Simulation summary

Within r²SCAN, a Ga atom (bonded to 4 O; 2.48 Å from the defect) at interstitial H (charge +1; as a hydroxyl; nearest metals Ga at 2.5 Å, Zn at 2.5 Å, Zn at 2.9 Å, In at 3.1 Å and In at 3.4 Å) in amorphous InGaZnO4 of low density (5.24 g/cm³) (remark: not checked against measurements; a learned potential made the glass; without the cell's charged background, about 0.2 eV higher per unit of positive charge; with the core hole its sign may differ) is found to have an initial-state Ga 1s binding-energy shift (relative to its element's mean in the defect-free film) of -0.27 eV and an initial-state Ga 1s binding-energy shift (relative to the same atom without the defect) of 0.29 eV.
Within HSE06-D3(BJ)//r2SCAN+rVV10, bis(tert-butylimido)bis(dimethylamido)molybdenum adsorbed on a full inhibitor layer of (dimethylamino)trimethylsilane (bound by SiMe3(NMe2) + H* → SiC3H9* + C2H7N; 2.8 per nm²) on amorphous SiO2 with 4.1 OH per nm² (1.45 nm² cell) (remark: not checked against measurements; one patch of a glass that a learned potential made; the slab has a lower form) is found to have a molecular adsorption energy (negative if bound) of -0.73 eV.
orthorhombic hafnium disilicide in Cmcm, No. 63 (0.2 at.% excess Hf) was studied in PBEsol + transition-state theory with r2SCAN vibrations (remark: the same calculation in r2SCAN missed its lab check on diffusion in compounds; a lower path may exist), where its Arrhenius activation energy at 300 °C of the net-transport (not tracer) diffusivity of Si (along b) equals 1.76 eV, its log10 of the net-transport (not tracer) diffusivity of Si in cm²/s at 100 °C (along b) equals -26.6, its log10 of the net-transport (not tracer) diffusivity of Si in cm²/s at 300 °C (along b) equals -18.4 and its log10 of the net-transport (not tracer) diffusivity of Si in cm²/s at 400 °C (along b) equals -16.1.
Within RPBE//rev-vdW-DF2, the reaction 19 Mo(s) + MoH2Cp2(g) → 10 Mo2C(s) + 6 H2(g) (remark: this method missed its lab check, putting depositions too far uphill) is found to have an electronic reaction energy of -4.25 eV, a reaction free energy with each gas at 1 bar (200 °C) of -8.32 eV, a reaction free energy with each gas at 1 bar (300 °C) of -8.88 eV and a reaction free energy with each gas at 1 bar (400 °C) of -9.47 eV.
a single Fe adatom on bare TiN(111), ending in Ti was studied in rev-vdW-DF2 (remark: functionals disagree on its spin), where its distance to the nearest Ti atom (at its lowest site) equals 2.40 Å, its height above the clean surface's outermost atom (at its lowest site) equals 1.76 Å, its Bader charge (at its lowest site) equals -0.78 e and its magnitude of its Hirshfeld spin moment (at its lowest site) equals 1.74 μB.
Within ωB97M-V//ωB97X-D3(BJ), gaseous OsF6 (name: osmium hexafluoride) is found to have a change in the cation's energy on relaxing from the neutral's geometry of -0.29 eV and a change in the anion's energy on relaxing from the neutral's geometry of -0.33 eV.
Within r2SCAN+rVV10, H2O adsorbed on a full inhibitor layer of bis(dimethylamino)dimethylsilane (bound by SiMe2(NMe2)2 → SiC6H17N2* + ½ H2; 1.9 per nm²) on clean (0001) facet of Ru (1.57 nm² cell) (remark: this method missed its lab check on layers' densities and losses; the reference surface relaxed to a lower form) is found to have a molecular adsorption energy (negative if bound) of -0.46 eV.
a polar o-phase (Pca21) Hf₀.₅Zr₀.₅O₂ (111) film with 5 layers of metal ions and vacuum on both sides (polar axis c, Hf and Zr in alternate planes, with 1 × (NH2⁻ added on the positive face and H⁺ added on the negative face) per 45 Å² cell) was studied in r2SCAN+rVV10 (remark: not checked against measurements), where its effective coordination number in cation layer 1 (counted from the polarization's positive face) equals 6.0, its effective coordination number in cation layer 2 (counted from the polarization's positive face) equals 6.7, its effective coordination number in cation layer 3 (counted from the polarization's positive face) equals 6.8, its effective coordination number in cation layer 4 (counted from the polarization's positive face) equals 6.8 and its effective coordination number in cation layer 5 (counted from the polarization's positive face) equals 5.9.
The etch step *Al + *OH + HF(g) → *Al-F + H2O(g) (HF turning OH into H2O) on hydroxylated (0001) surface of α-Al₂O₃ with a bridging OH density of 15.3 nm⁻² (1.37 nm² cell) was studied in RPBE//r2SCAN+rVV10 (remark: not checked against measurements), where its adsorption energy before reaction (negative if bound) equals -0.57 eV, its reaction energy (from the separated reactants to the separated products) equals -0.77 eV, its reaction energy (from the separated reactants to the separated products, at the best site found) equals -0.83 eV, its reaction energy (from the separated reactants to the adsorbed products, before desorption) equals -1.02 eV and its desorption energy of the gaseous product equals 0.24 eV.
a single gas-phase pair of neutral Be and Ge atoms (lowest electronic state found, relative to the separate atoms) was studied in scalar-relativistic MP2 (remark: not checked against measurements), where its interaction energy (1.4 Å apart) equals 5.685 eV, its interaction energy (1.5 Å apart) equals 3.496 eV, its interaction energy (1.6 Å apart) equals 1.781 eV and its interaction energy (1.8 Å apart) equals -0.080 eV.
A surface Hf atom (bonded to 6 O, and to N of the adsorbate; 1.8 Å below the adsorbate-free surface's top heavy atom; one of 2 alike) beside the adsorbed product of the step O-H* + Zr(NMe2)4 → O-Zr(NMe2)3* + HNMe2 on (-111)-oriented monoclinic HfO₂ after surface hydroxylation (2.3 × 10¹⁴ terminal and 2.3 × 10¹⁴ bridging OH groups/cm²) (coverage 0.76 per nm²) was studied in HSE06 ΔSCF on r2SCAN+rVV10 geometries (remark: its lab check passed, but had no case like this; its calibration, in a metal, may not carry over; the product may have lower forms; less sure for a transition metal in a compound), where its core-level Hf 4f7/2 binding energy (from the vacuum level of the adsorbate-free surface, calibrated to one measured line) equals 21.29 eV.
Cd on Si's site in α-Si3N4 in P31c (on the 6c site with 4 N neighbours at a mean 1.73 Å) was studied in r²SCAN, where its distance from the Cd atom to its nearest neighbour, N (charge 0) equals 2.04 Å, its displacement of the Cd atom from the lattice site (charge 0) equals 0.06 Å, its distance from the Cd atom to its nearest neighbour, N (charge -1) equals 2.06 Å, its displacement of the Cd atom from the lattice site (charge -1) equals 0.05 Å, its distance from the Cd atom to its nearest neighbour, N (charge -2) equals 2.08 Å and its displacement of the Cd atom from the lattice site (charge -2) equals 0.07 Å.